Calculated properties

Compound; Symmetry; Functional; Result
scandium nickel germanide (Sc3NiGe3); C2/m, no. 12; r2SCAN; "main component V_zz of the EFG tensor at Ni -2.38 ×10²¹ V/m²; asymmetry parameter of the electric field gradient at Ni 0.89; unsigned quadrupole coupling constant (QCC) of Ni 9.31 MHz; max. NQR freq. (Ni) 5.23 MHz"
titanium tungsten nitride (Ti7WN8); Fm-3m, no. 225; r2SCAN; "single-crystal elastic constant C11 642 GPa; single-crystal elastic constant C12 143 GPa; single-crystal elastic constant C44 158 GPa"
potassium magnesium manganese fluoride (K3Mg2MnF9); P-3m1, no. 164; r2SCAN+U; average volume per atom 13.3 Å3/atom
intermetallic ScTiCu4Ga2; P4/mmm, no. 123; r2SCAN; "closest Cu–Ga contact distance 2.58 Å; closest Ti–Cu contact distance 2.58 Å; closest Sc–Cu contact distance 2.66 Å"
intermetallic Nb5Mo4; I4/mmm, no. 139; r2SCAN; "4d-projected electron count per Nb site in the occupied bands 4.2; DOS-weighted average of E − E_F over occupied Nb 4d states -1.99 eV; 4d-projected electron count per Mo site in the occupied bands 5.2; DOS-weighted average of E − E_F over occupied Mo 4d states -2.10 eV"
potassium molybdenum fluoride (K3MoF8); C2/c, no. 15; r2SCAN+U; average volume per atom 15.8 Å3/atom
SrAu2Sn2; I4/mmm; r2SCAN; "main component V_zz of the EFG tensor at Sr -0.48 ×10²¹ V/m²; asymmetry parameter of the electric field gradient at Sr 0.00; unsigned quadrupole coupling constant (QCC) of Sr 3.50 MHz; max. NQR freq. (Sr) 0.584 MHz; main component V_zz of the EFG tensor at Sn 6.34 ×10²¹ V/m²; asymmetry parameter of the electric field gradient at Sn 0.00"
holmium tungsten carbide (HoWC2); Pnma, no. 62; r2SCAN; mean interband ε″ (800–2500 nm) 26
rubidium lanthanum protactinium sulfide (Rb3La3PaS8); R-3m, no. 166; r2SCAN+rVV10; "in-plane electron effective mass m*_ab 1.2 m₀; m_e* along c 1.1 m₀"
intermetallic MgHf2Pd3; P-3m1, no. 164; r2SCAN; DOS(E_F) 0.59 per eV per atom
intermetallic Mo5FeRh6; Immm, no. 71; r2SCAN; E_form -0.15 eV atom⁻¹
sodium copper neptunium telluride (NaCuNpTe3); Cmcm, no. 63; r2SCAN+rVV10; size of the spin moment per neptunium atom with spin-orbit interaction included 3.15 μ_B
thallium cobalt uranium sulfide (TlCoUS3); Cmcm, no. 63; r2SCAN; magnetization M 0.00 Bohr magnetons per atom
intermetallic Mg2AgGa5; I4/mmm, no. 139; r2SCAN; "reflectance (λ = 450 nm) 84 %; reflectance (λ = 550 nm) 86 %; reflectance (λ = 633 nm) 87 %; reflectance (λ = 650 nm) 87 %"
yttrium scandium copper silicide (Y2ScCu4Si4); Immm, no. 71; r2SCAN; "4d-projected electron count per Y site in the occupied bands 2.4; DOS-weighted average of E − E_F over occupied Y 4d states -2.93 eV; 3d-projected electron count per Sc site in the occupied bands 1.9; DOS-weighted average of E − E_F over occupied Sc 3d states -1.92 eV; 3d-projected electron count per Cu site in the occupied bands 9.7; DOS-weighted average of E − E_F over occupied Cu 3d states -3.55 eV"
PtSn5; I4/mcm; r2SCAN; "real part ε_1 of the complex permittivity for 633 nm light -16; imaginary permittivity ε″ at 633 nm 34"